Simulation summary

| formula | symmetry | case | measured | functional | remark | result |
|---|---|---|---|---|---|---|
| L10 NiCu | P4/mmm | (101) surface, 6.0 Å film | - | DFT-PBE | doubtful | density of states within about 0.2 eV of the Fermi level 1.307 states/eV per atom |
| In1 N3 Sc2 (100) surface | C2/m | film 9.6 angstroms in thickness | - | DFT-PBEsol | - | mean distance to the nearest neighbour 2.168 Å; distance between the film's outermost nuclei 7.773 Å; shortest distance between two atoms 2.063 Å |
| Nb4CNS2 | P-3m1 | (11-20) surface, 8.3 Å film | - | DFT-PBE | - | mean distance to the nearest neighbour 2.237 Å; distance between the film's outermost nuclei 7.033 Å; shortest distance between two atoms 2.043 Å |
| Cu2 Ni1 O4 | Imma | - | - | DFT-PBE | - | mean distance from Cu to its 4 nearest neighbours 1.955 Å |
| Al1 As2 Ga1 (11-20) surface | P3m1 | film 8.0 angstroms in thickness | - | DFT (r2SCAN) | - | ionization potential 5.6 eV |
| Hf1 S2 Se2 Ti1 | - | S-site Br (Br<sub>S</sub>) in a sheet, biaxial strain ε<sub>∥</sub> = -1.6%, Br doping level 25% | - | revTPSS | doubtful | work function 5.1 eV |
| Hf1 Sn1 | - | thin (11-20)-oriented layer, ~8 Å thick | - | DFT-PBE | - | density of states within about 0.2 eV of the Fermi level 0.516 states/eV per atom |
| Au1 Sn1 Y1 | P6<sub>3</sub>mc | neutral Y antisite on the Au site (Y<sub>Au</sub>), relative to the pure elements, supercell of 36 atoms | - | DFT-PBEsol | - | formation energy 2.3 eV |
| Ag3 Au1 (001) surface | Pmmn | film 10.0 angstroms in thickness | - | DFT-PBE | - | work function 4.6 eV |
| Al4 Ta1 Ti1 | Amm2 | Ta-site Nb (Nb<sub>Ta</sub>), 1 of 6 replaced | - | PET-MAD-S 1.6 (machine-learned potential) | - | substitution energy -0.3 eV |
| Hf1 S4 Zr1 | P-3m1 | neutral Zr vacancy (V<sub>Zr</sub>), 24-site supercell | - | SCAN | doubtful: the moment doesn't fit the electron count, so bands are partly filled on this k-mesh | net spin moment of the cell 3.778 μB; largest spin moment on one atom 0.409 μB |
| S5 Se3 W4 | P3m1 | S-site N (N<sub>S</sub>) (site 4 of 5), 1 of 15 replaced | - | PET-OMat-S+D3(BJ) (machine-learned potential) | - | substitution energy 1.9 eV |
| fluorite-type NiSi<sub>2</sub> (111) surface | - | film 15.7 angstroms in thickness | - | DFT-PBEsol | doubtful: it includes the strain energy of another functional's geometry | surface energy 1.2 J/m2 |
| NaCl-type LaP (001) surface | - | film 18.1 angstroms in thickness | - | DFT-PBE | doubtful | density of states within about 0.2 eV of the Fermi level 0.060 states/eV per atom |
| Ca1 Mg2 Sb2 (10-11) surface | P-3m1 | film 7.1 angstroms in thickness | - | hybrid DFT (HSE06) | - | calculated smallest direct gap 1.746 eV |
| Nb1 S1 Se1 | P3m1 | freestanding sheet, 4-layer stack | - | DFT-PBE | - | calculated band gap 0.0 eV |
| wolframite-type ScTaO<sub>4</sub> (001) surface | P2/c | film 5.1 angstroms in thickness | - | DFT (LDA) | - | ionization potential 7.1 eV |
| vacancy-ordered double perovskite Cs<sub>2</sub>GeCl<sub>6</sub> | - | Ge-site Al (Al<sub>Ge</sub>), 1 of 4 replaced | - | DFT-PBE | - | net spin moment of the cell 0.996 μB; largest spin moment on one atom 0.108 μB |
| As1 Ni1 Se1 | P2<sub>1</sub>3 | - | - | DFT-PBE | - | density of states within about 0.4 eV of the Fermi level 0.494 states/eV per atom |
| rock-salt PbSe (001) surface | - | film 18.5 angstroms in thickness | - | DFT-PBE | doubtful: it includes the strain energy of another functional's geometry | surface energy 0.2 J/m2 |
| Se1 Sn1 Te1 Zn1 (11-20) surface | R3m | film 10.2 angstroms in thickness | - | DFT-PBE | - | calculated smallest direct gap 1.097 eV |
| Co1 Fe1 Ti2 | Fm-3m | - | - | DFT-PBEsol | - | bulk modulus 194 GPa |
| hcp Pd | P63/mmc | (0001) surface, 6.8 Å film | Pd (fcc, Fm-3m): mean surface energy 2.1 J/m² | DFT (r2SCAN) | doubtful: it includes the strain energy of another functional's geometry | surface energy 1.4 J/m2 |
| Se1 Te1 Zn2 | Cm | neutral Se antisite on the Te site (Se<sub>Te</sub>), (11-20) biaxial strain ε = -1.5%, 32-atom cell, relative to the pure elements | - | MACE-MPA-0 (machine-learned potential) | - | formation energy -0.6 eV |
| Bi2 Se1 Te2 | R3m | freestanding sheet, thickness 1 layer | - | DFT (LDA) | doubtful | electron affinity 5.1 eV |
| rhombohedral LiNbO<sub>3</sub> (11-20) surface | R3c | film 10.3 angstroms in thickness | bulk LiNbO3 (R3c): band gap 4.0 eV (approximate value) | DFT (LDA) | - | calculated band gap 3.0 eV |
| CdI2-type PtSe<sub>2</sub> | - | freestanding sheet, 2-layer stack | - | r2SCAN+rVV10 | - | ionization potential 5.1 eV |
| C3 Ti4 | R-3m | Ti-site Cd (Cd<sub>Ti</sub>) (site 2 of 2), 1 of 16 replaced | - | DFT-PBE | doubtful: it includes the strain energy of another functional's geometry | substitution energy 2.9 eV |
| Pt2Ni3Cu | - | (001) film, about 12 Å thick ({101} on the underlying tetragonal axes) | - | RPBE | doubtful | density of states within about 0.2 eV of the Fermi level 1.755 states/eV per atom |
| Al4 As1 P3 | Amm2 | P-site Sn (Sn<sub>P</sub>) (site 2 of 2), 1 of 18 replaced | - | hybrid DFT (HSE06) | - | calculated gap between filled and empty levels 0.689 eV; net spin moment of the cell 1 μB; largest spin moment on one atom 0.316 μB |
| Al1 Ga1 In2 N6 Sc2 | Pmm2 | In-site Cd (Cd<sub>In</sub>) (site 2 of 2), 1 of 4 replaced | - | AM05 | - | calculated gap between filled and empty levels 0.000 eV |
| Al1 As2 Ga2 Sb1 (100) surface | I-4m2 | film 8.4 angstroms in thickness | - | PBE+D3(BJ) | doubtful: it includes the strain energy of another functional's geometry | surface energy 0.8 J/m2 |